crystal, symmetry, case, functional, remark, surface energy [J/m²]
Ir5MoTi4, "P4/mmm, no. 123", "(110) face, 6.1-Å-thick slab", HSE06, doubtful: it includes the strain energy of another functional's geometry, 2.7
GaPtBa2, "R3m, no. 160", "(11-20) face, 9.0-Å-thick slab", PET-OMAD-S (machine-learned potential), -, 0.4
AuNiTaTi, "P4mm, no. 99", "(110) face, 4.5-Å-thick slab", r2SCAN+rVV10, -, 2.3
Ti2BN, Cmcm, "(100) surface, 4.7 Å film", LDA, doubtful: it includes the strain energy of another functional's geometry, 3.4
SrAuP, P213, "(001) surface, 9.8 Å film", SevenNet-0 (machine-learned potential), -, 0.6
Pd2Mg, "Pnma, no. 62", "(100) face, 10.9-Å-thick slab", PET-OMAD-S (machine-learned potential), -, 1.5
ZnCa, "Pm-3m, no. 221", "(110) face, 15.3-Å-thick slab", rev-vdW-DF2, doubtful: it includes the strain energy of another functional's geometry, 0.8
ZnCuHf4, "P4/mcc, no. 124", "(101) face, 7.9-Å-thick slab", BEEF-vdW, doubtful: it includes the strain energy of another functional's geometry, 1.8
MoW2Ta, "Imm2, no. 44", "(010) face, 11.2-Å-thick slab", vdW-DF3-opt1, doubtful: it includes the strain energy of another functional's geometry, 3.3
Rh3Nb2Mg, "P4/mmm, no. 123", "(110) face, 6.2-Å-thick slab", HISS, doubtful: it includes the strain energy of another functional's geometry, 2.2
MnPdLaGe2, "I-4m2, no. 119", "(100) face, 8.5-Å-thick slab", HSE06, doubtful: it includes the strain energy of another functional's geometry, 1.5
MgLa2SiO6, I4/m, "(100) surface, 8.0 Å film", r²SCAN, -, 1.3
SnAg, "I4/m, no. 87", "(100) face, 15.9-Å-thick slab", PBEsol, -, 0.7
InPt2SrSb, "P21/m, no. 11", "(010) face, 6.8-Å-thick slab", HISS+SOC, doubtful: it includes the strain energy of another functional's geometry, 0.9
CaBaSi, "Pnma, no. 62", "(100) face, 16.9-Å-thick slab", PBEsol, -, 0.9
Ba2P, "Fd-3m, no. 227", "(001) face, 13.1-Å-thick slab", LDA, doubtful: it includes the strain energy of another functional's geometry, 0.3